{"compound": "Li₄Ca₄Si₂S₅", "space_group": "P-3m1, trigonal", "system": "(01-17) surface", "method": "r2SCAN", "remark": "perhaps lowered by a distortion", "surface energy per unit area [J m⁻²]": 0.74}
{"compound": "indium bismuth phosphide In₂BiP", "space_group": "I-42d, tetragonal", "system": "(001) surface", "method": "r²SCAN+rVV10", "surface energy per unit area [J m⁻²]": 0.69}
{"compound": "silver indium hafnium sulfide AgInHfS₄", "space_group": "P4₁22, tetragonal", "system": "(110) surface, slab: large", "method": "the study of adsorption in HSE06+D4 (starting from r²SCAN+rVV10's structures)", "HSE06-D4 adsorption energy of CO [eV]": -0.72}
{"compound": "In₉Sn₇OTe₁₅", "space_group": "R3m, rhombohedral", "system": "(12-32) surface", "method": "r²SCAN+rVV10", "surface energy per unit area [J m⁻²]": 0.38}
{"compound": "Sr3(BO3)2", "space_group": "R-3c", "method": "r2SCAN", "G [GPa]": 20, "E-modulus [GPa]": 57}
{"compound": "cadmium zinc aluminum selenide Cd₃Zn₄Al₄Se₁₂", "space_group": "P1, triclinic", "system": "neutral cadmium vacancy (V_Cd), Cd-rich limit", "method": "r2SCAN", "ΔEf [eV]": 0.56}
{"compound": "HfAs2O7", "space_group": "P21", "system": "interstitial He", "method": "r2SCAN", "change in total magnetization of the cell upon insertion of one He atom [Bohr magnetons]": 0.00}
{"compound": "lithium sulfide (Li₂S)", "space_group": "P4₂/mnm, tetragonal", "method": "r2SCAN", "calculated band gap [eV]": 3.16}
{"compound": "potassium metasilicate (K₂SiO₃)", "space_group": "Cmce, orthorhombic", "method": "HSE06", "calculated band gap [eV]": 6.09}
{"compound": "K₃GaSiO₅", "space_group": "Pna2₁, orthorhombic", "method": "r2SCAN", "net magnetic moment μ [Bohr magnetons per atom]": 0.00}
{"compound": "neodymium iridium telluride Nd₆IrTe₅", "space_group": "C2/m, monoclinic", "method": "r²SCAN+rVV10", "G [GPa]": 32, "E-modulus [GPa]": 81}
{"compound": "manganese zirconium nitride MnZrN₂", "space_group": "Pnma, orthorhombic", "method": "HSE06", "calculated band gap [eV]": 1.86}
{"compound": "Al₄GeC₄", "space_group": "Pnnm, orthorhombic", "system": "(101) surface", "method": "r2SCAN", "surface energy per unit area [J m⁻²]": 1.85}
{"compound": "K₄Zn₂OS₃", "space_group": "Cm, monoclinic", "system": "(10-1) surface", "method": "r2SCAN", "surface energy per unit area [J m⁻²]": 0.31}
{"compound": "Mg2VO3", "space_group": "P-3m1", "method": "r²SCAN+U", "ΔHf [eV/atom]": -2.74}
{"compound": "CuGeSbTe", "space_group": "R3m", "method": "r²SCAN+rVV10", "net magnetic moment μ [Bohr magnetons per atom]": 0.00}
{"compound": "Cs3Zn3As2P", "space_group": "Cmcm", "system": "(201) surface", "method": "r2SCAN", "surface energy per unit area [J m⁻²]": 0.34}
{"compound": "copper platinum oxide Cu₆PtO₈", "space_group": "P-1, triclinic", "method": "r²SCAN+U", "volume [Å³ per atom]": 10.7}
{"compound": "lithium molybdate (Li₂MoO₄)", "space_group": "R-3, rhombohedral", "method": "DD-r²SCANH with spin-orbit coupling", "calculated band gap [eV]": 8.24}
{"compound": "SrPb5Cu2S7", "space_group": "P1", "method": "HSE06", "calculated band gap [eV]": 1.68}
{"compound": "BaAl₂ intermetallic", "space_group": "Imma, orthorhombic", "method": "r2SCAN", "net magnetic moment μ [Bohr magnetons per atom]": 0.00}
{"compound": "platinum molybdenum oxide PtMo₂O₈", "space_group": "P-3, trigonal", "method": "HSE06", "net magnetic moment μ [Bohr magnetons per atom]": 0.00}
{"compound": "Zn₄PS₂I", "space_group": "I-4, tetragonal", "method": "the study of doping limits (r²SCAN, against HSE06's band edges)", "p-type pinning level E_pin − E_VBM [eV]": 0.98, "n-type pinning energy below the CBM [eV]": 1.17, "lower of the n-type and p-type doping limits [eV]": 0.98}
{"compound": "CaSiTeO₆", "space_group": "P6₃22, hexagonal", "method": "HSE06", "calculated band gap [eV]": 5.40}